According to PBEsol, Bi substituting for Te in AgCuAl2Te4 [I-4] (1 in 16) has an energy of substitution of 1.6 eV. At the r2SCAN+rVV10 level, lithium at the zinc position (site 1 of 3) in MgZnSSe [#8] (site fraction 1/9) shows an energy of substitution of 0.6 eV. At the r²SCAN level, tellurium at the sulfur position (site 2 of 4) in Hg3Zn4S7 [#119] (site fraction 1/14) shows an energy of substitution of 0.8 eV. At the PBEsol level, oxygen at the fluorine position (next to 1 Mn and 1 Ti) in Ti2MnF9 [#164] (site fraction 1/27) shows an energy of substitution of 0.3 eV. According to PBEsol, palladium at the copper position in CoAuCuSn3 [#164] (site fraction 1/6) has an energy of substitution of -0.9 eV. At the HSE06 level, antimony at the selenium position (site 3 of 3) in K2TeSe3 [#14] (site fraction 1/12) (remark: doubtful: it includes the strain energy of another functional's geometry) shows an energy of substitution of 1.0 eV. At the PBEsol level, tungsten at the zirconium position in ZrTi4Co [#123] (site fraction 1/4) shows an energy of substitution of 0.7 eV. According to r²SCAN, gold at the palladium position in PdCu4 [#12] (site fraction 1/6) has an energy of substitution of 0.3 eV. At the MACE-MPA-0 (machine-learned potential) level, cadmium at the silver position (site 1 of 2) in AgCrTiS4 [#10] (site fraction 1/4) shows an energy of substitution of -0.6 eV. At the r²SCAN level, As substituting for Te (3-fold site) in BaYAgTe3 [Cmcm] (1 in 18) (remark: doubtful) shows an energy of substitution of 1.7 eV. At the PBEsol level, selenium at the antimony position (8-fold site) in BaSnZnSb2 [#9] (site fraction 1/12) shows an energy of substitution of -0.6 eV. At the MACE-MPA-0 (machine-learned potential) level, In substituting for Zn in LaZnSi [P63/mmc] (1 in 12) shows an energy of substitution of 0.5 eV. At the HSE06 level, tellurium at the iodine position in RaBiO2I [#63] (site fraction 1/8) shows an energy of substitution of 2.3 eV. According to PBEsol, arsenic at the phosphorus position (site 3 of 5) in Mo8P5 [#6] (site fraction 1/10) has an energy of substitution of 1.3 eV. At the r2SCAN+SOC level, W substituting for Nb (site 1 of 3) in TiNb7 [I4/mmm] (1 in 28) shows an energy of substitution of 0.0 eV. At the HSE06 level, phosphorus at the oxygen position (next to 1 Mo, 1 Ti and 1 V) in V2TiMoO8 [#71] (site fraction 1/24) (remark: doubtful: it includes the strain energy of another functional's geometry) shows an energy of substitution of 5.2 eV. According to MS-PBEl, Hg substituting for In (11-fold site) in Pt2In3 [P-3m1] (1 in 18) (remark: doubtful: it includes the strain energy of another functional's geometry) has an energy of substitution of 0.7 eV. At the LDA level, platinum at the calcium position in infinite-layer CaCuO2 (site fraction 1/8) (remark: doubtful: it includes the strain energy of another functional's geometry) shows an energy of substitution of 7.8 eV. At the rVV10 level, hafnium at the bismuth position in kawazulite (Bi2Te2Se) (site fraction 1/14) (remark: doubtful) shows an energy of substitution of -1.3 eV. At the r²SCAN level, mercury at the zinc position (next to 2 Au, 6 Mg and 2 Zn) in Mg3Au2Zn4 [#12] (site fraction 1/16) shows an energy of substitution of 0.1 eV. According to PBEsol, phosphorus at the tin position in Nb2FePtSn2 [#43] (site fraction 1/8) has an energy of substitution of 0.1 eV. According to r²SCAN, cadmium at the indium position (site 1 of 5) in In5Al2Sb7 [#8] (site fraction 1/15) has an energy of substitution of 0.6 eV. At the SOGGA level, arsenic at the tellurium position (site 1 of 2) in Cu2HgSiSTe3 [#8] (site fraction 1/12) (remark: doubtful: it includes the strain energy of another functional's geometry) shows an energy of substitution of 0.5 eV. According to r2SCAN+D3(BJ), nitrogen at the oxygen position (site 3 of 3) in Ru2O5 [#15] (site fraction 1/20) has an energy of substitution of 2.9 eV. At the PBEsol level, molybdenum at the zirconium position in Al4Zr2C5 [#12] (site fraction 1/6) (remark: doubtful: it relaxed to a cell whose proportions differ from the given one's by over 8%) shows an energy of substitution of 2.1 eV. According to PBEsol, scandium at the zirconium position in zirconium trialuminide [#12] (site fraction 1/8) has an energy of substitution of 0.2 eV. At the HSE06 level, germanium at the gallium position (site 1 of 2) in InGaAlP3 [#6] (site fraction 1/4) (remark: doubtful: it includes the strain energy of another functional's geometry) shows an energy of substitution of 1.8 eV. At the PBEsol level, Fe substituting for Ru in SrRu2O6 [P-31m] (1 in 6) (remark: doubtful: the cells may be in different spin or electronic states, so their differences needn't come from the stated change) shows an energy of substitution of -1.0 eV. According to r²SCAN, niobium at the platinum position in Cu3Au-type PtNi3 (site fraction 1/8) has an energy of substitution of 0.1 eV. At the r2SCAN+rVV10 level, aluminum at the boron position (site 1 of 2) in GaB4P5 [#44] (site fraction 1/12) shows an energy of substitution of 0.4 eV. According to N12, arsenic at the tellurium position (site 6 of 6) in Cd2ZnTe3 [#1] (site fraction 1/12) (remark: doubtful: it includes the strain energy of another functional's geometry) has an energy of substitution of 1.4 eV. At the HSE06 level, Zn substituting for Al in Sc6Al2CN [I4/mmm] (1 in 6) (remark: doubtful: it includes the strain energy of another functional's geometry) shows an energy of substitution of 0.6 eV.